Computed values

α-cristobalite SiO2(101) with 4.9 single silanols per nm², band of the bend of OH bonded to Si (mixed with the Si-O stretch of OH bonded to Si; 2 modes per cell) at the reacting site after the step O-HfI3* + H2O → O-HfI2(OH)* + HI (earlier: HfI4 binds at O-H and loses I as HI), 1.6 nm² cell by r2SCAN+rVV10 (remark: not checked against measurements; the product may have lower forms) → IIR per cell (E ⊥ surface) 140 km/mol